Calculated properties

We ran DFT (PBEsol) on a (10-10) film of Mn3Cu4Ge2 (about 12 Å thick (on the ordered crystal's own axes), with Pd for the outermost Cu) and found that its average distance from each atom to its closest neighbor is 2.465 Å, its geometric thickness (center to center of the outermost atoms) is 10.20 Å and its nearest-neighbor distance between a substituted site and the rest of the film is 2.479 Å. When ZrTa3Pt2Ge4 (Cm) is calculated with r2SCAN meta-GGA (remark: doubtful: the cell and its end members may not have kept one structure), the enthalpy of mixing ΔH_mix from the C2/m end members Zr2PtGe2 and Ta2PtGe2 is 15.71 meV per atom. When a sheet of HfTaS2Se2 (C2/m) (4 layers) is calculated with HISS (remark: doubtful), the work function φ is 5.09 eV. When the (010) surface plane of K2CdSbH (P21/m) (9.6 Å thick) is calculated with rMS-RPBEl (remark: doubtful: it includes the strain energy of another functional's geometry), the surface energy per unit area is 0.24 J/m^2. When the (100) surface plane of BaMgS2 (Pnma) (3.6 Å thick) is calculated with HSE06 hybrid DFT, the theoretical min. direct gap is 3.275 eV. When the (11-20) surface plane of CsLiZrF6 (P312) (5.5 Å thick) is calculated with HSE06 hybrid DFT, the ionization energy is 10.54 eV. We ran r2SCAN meta-GGA on Cu incorporated on the Zn sublattice in Nb4ZnSnC2 (P-6m2) (1 out of 4) and found that its unit cell dimension a is 3.196 Å, its unit cell dimension c is 13.69 Å, its mean dopant-site bond length (CN = 12) is 3.013 Å and its ΔV_atom/V_atom is -0.391 %. We ran DFT (PBEsol) on a neutral Al self-interstitial in ordered In0.75Al0.25P0.5Sb0.5 (Fmm2) (32-atom cell, chemical potentials of the pure elements) and found that its E_form is 1.68 eV. When Te incorporated on the Br sublattice in Li4CuNBr2 (Immm) (1 out of 10) is calculated with r2SCAN meta-GGA, the total spin moment m_s of the cell is 1 μ_B and the maximum atom-resolved spin moment is 0.116 μ_B. We ran HSE06 hybrid DFT on a neutral Bi vacancy (site 1 of 2) in Bi3InS6 (Cmc21) (40 atoms/cell) and found that its theoretical maximum bandgap in the neighbourhood of the Fermi energy is 1.281 eV and its theoretical HOMO-LUMO energy gap ΔE_HL is 0.000 eV. We ran LAK on a neutral Rh vacancy (4-fold site) in Mg4Rh7As6 (Im-3m) (34 atoms/cell) and found that its DOS near E_F (about ±0.4 eV) is 0.332 states/eV per atom. When Ti2NbAl5 (I4/mmm) is calculated with r2SCAN meta-GGA, the formation energy from the elements is -0.44 eV per atom.